Computed values

## (11-20) AuBaMg2 surface (No. 160), slab thickness = 7.2 Å
HSE06 results
density of states within about 0.2 eV of the Fermi level: 0.501 states/eV per atom

## Co4Pd3Pt (No. 8)
PBEsol results
density of states within about 0.4 eV of the Fermi level: 1.051 states/eV per atom
spin polarisation near the Fermi level: -69.55 %
largest spin moment on one atom: 1.898 μB

## Al3Fe2Ni3 (No. 38)
EAM (force field) results
shear modulus (Hill average): 47.03 GPa
Young's modulus (Hill average): 121.7 GPa
highest zone-centre vibration of the computed cell: 349.8 cm⁻¹
Poisson's ratio (Hill average): 0.294
longitudinal speed of sound in a polycrystal: 5.203 km/s
transverse speed of sound in a polycrystal: 2.810 km/s

## Br5Cs2FRe (No. 107)
HSE06 results
remark: not the ground state
lattice constant a: 7.711 Å
lattice constant c: 10.89 Å
density: 4.463 g/cm³
mean distance to the nearest neighbour: 2.685 Å
shortest distance between two atoms: 1.935 Å

## Cl6CsMgTl (No. 149)
r2SCAN results
remark: doubtful
hole mass (harmonic mean over directions): 8.552 m_e

## Nb4Ni2S8Se3Te (No. 1)
PBEsol results
calculated band gap: 0.0 eV

## Cl2KTl (No. 160)
PBEsol results
lattice constant a: 4.337 Å
lattice constant c: 22.85 Å

## Mo2SSe2Te, Sb_Se defect (site 2 of 2) in a sheet, site fraction 1/12
PBEsol results
substitution energy: 1.9 eV

## Ge2InLa2 (No. 127)
r2SCAN results
density of states within about 0.4 eV of the Fermi level: 0.440 states/eV per atom

## AgY5 (No. 123)
r2SCAN+D3(BJ)+SOC results
calculated band gap: 0.0 eV

## (100) AlPo2Tl surface (No. 140), slab thickness = 8.6 Å
LDA results
remark: doubtful: it includes the strain energy of another functional's geometry
surface energy: 0.3 J/m2

## OZr3 (No. 167), Sn_Zr defect, site fraction 1/24
r2SCAN results
density of states within about 0.4 eV of the Fermi level: 0.567 states/eV per atom

## CrIrTi2 (No. 123)
MACE-MPA-0 (machine-learned potential) results
elastic constant C44: 60.99 GPa
Poisson's ratio (Hill average): 0.339
longitudinal speed of sound in a polycrystal: 5.566 km/s
transverse speed of sound in a polycrystal: 2.747 km/s
elastic Debye temperature: 378.4 K

## orthorhombic zinc silicon nitride, Cu_Zn defect, site fraction 1/8
PBEsol results
substitution energy: 2.3 eV

## NaCuZrTe3 (Pnma), Se substituting for Te (next to 2 Na and 3 Zr), 1 in 24
r2SCAN results
calculated gap between filled and empty levels: 0.182 eV

## delafossite CoO2Pt, P_O defect, site fraction 1/14
r2SCAN results
substitution energy: 3.7 eV